Compound  System  Functional  Remark  Result
gaseous RhI3  name: rhodium triiodide  ωB97M-V without VV10//ωB97X-D3(BJ)  not checked against measurements; a ground state's spin is unsure  static isotropic electronic polarizability α_iso 21.6 Å³
non-crystalline In–Ga–Zn oxide with [In]:[Ga]:[Zn] = 2:2:1  Ga atom (bonded to 4 O at 1.78 to 1.90 Å), defect-free, quenched sample 7  HSE06 on r²SCAN geometries  such values missed their lab check; a learned potential made the glass  ⁷¹Ga NMR quadrupolar coupling parameter C_Q -20.9 MHz